{"formula": "TaNbAs2Se2", "sg": "C2/c", "xc": "r2SCAN", "remark": "doubtful: the cell and its end members may not have kept one structure", "mixing energy relative to TaAsSe and NbAsSe in the Immm structure [meV per atom]": -1.566}